Simulation summary

cubic boron nitride, substitutional Cu on the B site, charge 0, spin 1, about C2v symmetry, nucleus: B with 4 N at 1.53 to 1.57 Å, 2.65 Å from the atom with the most spin, mean of 4 alike
functional: PBEsol on HSE06 geometries
isotropic ¹¹B hyperfine coupling a: -3.98 MHz
axial ¹¹B hyperfine coupling b (A∥ = a + 2b): 0.92 MHz
quadrupole coupling eQVzz/h of ¹¹B: -0.23 MHz
net spin on the atom (in its Voronoi cell): 0.001 electrons